First-principles data

polar orthorhombic O2Zr, Zr-site Ta (Ta_{Zr}) by DD-RSH-CAM -> closest tantalum–oxygen distance, charge state +1 1.91 angstrom, off-center displacement of Ta (charge state +1) 0.02 angstrom, closest tantalum–oxygen distance, charge state 0 2.00 angstrom, off-center displacement of Ta (charge state 0) 0.04 angstrom, closest tantalum–oxygen distance, charge state -1 2.12 angstrom, off-center displacement of Ta (charge state -1) 0.05 angstrom
gaseous SO2F⁺, singlet, cation of: fluorodioxosulfur by ωB97X-D3(BJ) -> S–O interatomic distance (central atom to ligand) 1.391 angstrom, d(S–F) 1.492 angstrom, angle between the S–F and S–O bonds 113 °, angle O-S-O 135 °